Calculated properties

[HSE06] Mo2RuTe4 (space group P1), neutral Te vacancy (site 3 of 8), 28-atom cell, from the pure elements (remark: doubtful: it includes the strain energy of another functional's geometry): formation energy = 2.44 eV
[r2SCAN] LiMnPO5 (space group #2), neutral Mn antisite on the Li site (Mn_Li), 32-site supercell: net spin moment of the cell = 4 μB, largest spin moment on one atom = 4.147 μB
[r2SCAN0] RbSnBi (space group #186), Al on the Sn site (Al_Sn), 1 out of 8: calculated widest gap near the Fermi level = 0.655 eV, calculated gap between filled and empty levels = 0.655 eV, net spin moment of the cell = 1 μB, largest spin moment on one atom = 0.217 μB
[WC] InGaAl3Sb5 (space group #8): calculated widest gap near the Fermi level = 0.596 eV, calculated gap between filled and empty levels = 0.596 eV
[PET-OMAD-S (machine-learned potential)] CdHg2Zn2S5 (space group #160), Al on the Cd site (Al_Cd), 1 out of 4: substitution energy = -1.14 eV
[HSE06] Al3NP2 (space group #186): calculated widest gap near the Fermi level = 0.933 eV, calculated gap between filled and empty levels = 0.933 eV
[r2SCAN] Ir3S2Te4 (space group C2/m): formation energy = -0.37 eV/atom
[HSE06] BaYAgSSe2 (space group Cmcm): lattice constant a = 4.238 Å, lattice constant b = 14.05 Å, lattice constant c = 10.48 Å, density = 5.577 g/cm³, mean distance to the nearest neighbour = 2.717 Å, mean distance from Y to its 6 nearest neighbours = 2.881 Å
[r2SCAN] Sr2NbO4 (space group #139), neutral Ar at an interstitial site (Ar_i), 35-site supercell: largest shift of a host atom = 0.504 Å
[SevenNet-l3i5 (machine-learned potential)] BaTiAsPO8 (space group P3): formation energy = -2.39 eV/atom
[r2SCAN] Sr6AgPt (space group #148): density of states within about 0.4 eV of the Fermi level = 0.749 states/eV per atom, energy of mixing from Sr3Pt and Sr3Ag in the R-3c structure = -11.16 meV/atom
[r2SCAN] Cs2RuO2Cl4 (space group I4/mmm), (100) surface, 3.6 Å film: ionization potential = 6.54 eV
[HSE06] TiSnSb(010) surface (space group #70), 12.1 Å slab: density of states within about 0.2 eV of the Fermi level = 0.439 states/eV per atom
[r2SCAN+SOC] PdZrWSe6, Cl on the Se site (Cl_Se) (site 4 of 6) in a sheet, 1 out of 18 (remark: doubtful): work function = 5.47 eV
[r2SCAN+D3(BJ)-ATM] Pt3Pd2Zn4(11-20) surface (space group #164), 6.4 Å slab: surface energy = 1.67 J/m2
[r2SCAN] ZrSiO4 (space group I41/amd), Ta substituting for Zr, 1 in 8: net spin moment of the cell = 1 μB, largest spin moment on one atom = 0.565 μB
[PBEsol] Ba2Pt (space group R-3m) (remark: without LO-TO splitting): highest zone-center phonon = 106 cm-1
[HSE06] Ag2In, (101) thin film, slab thickness ca. 8 Å, Miller indices {610} in the underlying cubic lattice, Sn substitution at the outermost In positions: work function = 4.37 eV
[HSE06] AuSn(100) surface (space group #62), 13.0 Å slab (remark: doubtful): density of states within about 0.2 eV of the Fermi level = 0.327 states/eV per atom
[PBEsol+DMFT] β-Al2TiO5 (space group Cmcm), Pd substituting for Al, 25% Pd: largest lasting moment of a d shell in the paramagnet = 0.745 μB, largest instantaneous moment of a d shell = 1.204 μB
[PBEsol] EuZnSbF, (100) thin film, ≈8 Å thick, Sb → Bi substitution at the outermost Sb sites (remark: doubtful): density of states within about 0.2 eV of the Fermi level = 0.633 states/eV per atom
[r2SCAN] SO3 (space group #14), B on the S site (B_S), 1 out of 8: calculated widest gap near the Fermi level = 4.207 eV, calculated gap between filled and empty levels = 0.985 eV
[PBEsol] RuPt4Pd (space group #123): bulk modulus = 282 GPa
[MACE-MPA-0 (machine-learned potential)] Ni3AuSn6 (space group R-3m), (11-20) surface, 6.4 Å film: surface energy = 0.67 J/m2